First-principles data

We ran vdW-DF-C09 on LaTe3 (lanthanum telluride) in Cmcm, orthorhombic and found that its density of states within about 0.2 eV of the Fermi energy is 0.271 states/eV per atom.
We ran DFT (PBEsol) on the CuNiSeTe(11-20) surface in R3m, rhombohedral (7.3 Å slab) and found that its density of states within about 0.2 eV of the Fermi energy is 0.529 states/eV per atom.
When the (0 1 0) surface plane of V2HfTa2C5 (vanadium hafnium tantalum carbide) in Imm2, orthorhombic (8.8 Å slab) is calculated with DFT (PBE), the density of states within about 0.2 eV of the Fermi energy is 0.434 states/eV per atom.
We ran DFT (PBE) on the (11-20) surface plane of CrP (chromium phosphide) in P6_3/mmc, hexagonal (4.5 Å slab) (remark: doubtful) and found that its density of states within about 0.2 eV of the Fermi energy is 1.158 states/eV per atom.
We ran PW91 on hcp Ag in P63/mmc and found that its density of states within about 0.2 eV of the Fermi energy is 0.286 states/eV per atom.
When the AlCTa2(11-20) surface in R-3m, rhombohedral (9.2 Å slab) is calculated with MS2, the density of states within about 0.2 eV of the Fermi energy is 0.527 states/eV per atom.
We ran DFT (PBE) on a (001)-oriented film of MoNi intermetallic (~11 Å thick ({001} of the parent tetragonal lattice)) and found that its density of states within about 0.2 eV of the Fermi energy is 1.576 states/eV per atom.
We ran DFT-LDA on a (010)-oriented film of FeTe2 (iron telluride) (about 9 Å thick, with selenium in place of the outermost tellurium) and found that its density of states within about 0.2 eV of the Fermi energy is 0.879 states/eV per atom, its spin polarization near the Fermi level is -28.32 % and its maximum spin magnetic moment on a single atom is 1.477 μB.
We ran DFT (r2SCAN) on the (0 1 0) surface plane of ZrTiFe2H2 (zirconium titanium iron hydride) in Amm2, orthorhombic (9.0 Å slab) (remark: doubtful) and found that its density of states within about 0.2 eV of the Fermi energy is 0.495 states/eV per atom, its spin polarization near the Fermi level is -10.18 % and its maximum spin magnetic moment on a single atom is 2.945 μB.
We ran DFT-LDA on a sheet of 2H-TaS2 in P63/mmc (4 layers) and found that its density of states within about 0.2 eV of the Fermi energy is 0.743 states/eV per atom.
We ran DFT (PBE) on the (1 0 0) surface plane of TiSi (titanium silicide) in Cmmm, orthorhombic (5.4 Å slab) (remark: doubtful) and found that its density of states within about 0.2 eV of the Fermi energy is 0.866 states/eV per atom.
We ran DFT (r2SCAN) on the (100) surface of YScPb in I4/mmm (9.0 Å film) and found that its density of states within about 0.2 eV of the Fermi energy is 1.288 states/eV per atom.
When the (0 0 1) surface plane of Pd4Se (palladium selenide) in P-42_1c, tetragonal (8.5 Å slab) is calculated with DFT (PBEsol), the density of states within about 0.2 eV of the Fermi energy is 0.750 states/eV per atom.
We ran DFT (PBEsol) on a freestanding sheet of ScNbS4 (scandium niobium sulfide) in P2/m, monoclinic (1 ML) and found that its density of states within about 0.2 eV of the Fermi energy is 0.109 states/eV per atom.
When the (1 0 1) surface plane of SrFe2As2 (strontium iron arsenide) in I4/mmm, tetragonal (3.8 Å slab) is calculated with DFT (r2SCAN), the density of states within about 0.2 eV of the Fermi energy is 0.320 states/eV per atom, the spin polarization near the Fermi level is 14.14 % and the maximum spin magnetic moment on a single atom is 2.591 μB.
When the (001) surface of η-AuSn4 in Ccce (9.8 Å film) is calculated with DFT (PBEsol), the density of states within about 0.2 eV of the Fermi energy is 0.451 states/eV per atom.
When the (111) surface of Au in Fm-3m (7.1 Å film) is calculated with DFT-LDA, the density of states within about 0.2 eV of the Fermi energy is 0.322 states/eV per atom.
We ran DFT-LDA on the fluorite-type Al2Cu(1 1 1) surface in Fm-3m, cubic (13.2 Å slab) and found that its density of states within about 0.2 eV of the Fermi energy is 0.398 states/eV per atom.
When the (111) surface of IrSi2 in Fm-3m (16.4 Å film) is calculated with DFT (r2SCAN), the density of states within about 0.2 eV of the Fermi energy is 0.388 states/eV per atom.
When a (010) film of TaNb (about 14 Å thick ({110} on the underlying cubic axes), with Hf for the outermost Nb) is calculated with DFT (PBEsol), the density of states within about 0.2 eV of the Fermi energy is 1.426 states/eV per atom.
We ran AM05 on ordered Hf0.5Zr0.5N in P4/mmm, tetragonal and found that its density of states within about 0.2 eV of the Fermi energy is 0.310 states/eV per atom and its average Fermi velocity is 10.21 10⁵ m/s.
When the (110) surface of CuIn4 in Ccce (11.0 Å film) is calculated with DFT (PBEsol), the density of states within about 0.2 eV of the Fermi energy is 0.387 states/eV per atom.
We ran DFT (r2SCAN) on the ordered Hf0.5Ti1.5N(0 1 0) surface in Amm2, orthorhombic (13.9 Å slab) and found that its density of states within about 0.2 eV of the Fermi energy is 0.612 states/eV per atom.
We ran DFT (PBE) on delafossite PdCoO2 in R-3m (remark: doubtful) and found that its density of states within about 0.2 eV of the Fermi energy is 0.151 states/eV per atom.